DFT results

According to r²SCAN+rVV10//rev-vdW-DF2, the reaction Al(N(CH3)2)(Me-amd)* → Al(N(CH3)2)* + Me-amd* on Al/Cu-terminated θ-CuAl2(101) (Me-amd: N,N'-dimethylacetamidinate) (remark: this method puts whole depositions too far uphill) has a reaction energy at infinite separation of the adsorbed species of 0.45 eV.